DFT results

- ordered Rb$_{0.5}$Li$_{2.5}$Bi [P3m1]: HSE06 computed band gap 0.26 eV
- Sn2Mn2S3Te [Pm]: HSE06 magnetic moment 0.00 μB/atom
- wurtzite CdS [P63mc], +1% uniaxial strain along [0001]: HSE06 computed smallest direct gap 2.180 eV [lab value: unstrained CdS (P63mc): band gap = 2.45 eV (298 K)]
- Zr$_3$SeS$_5$ [R3]: optPBE-vdW formation energy -1.68 eV/atom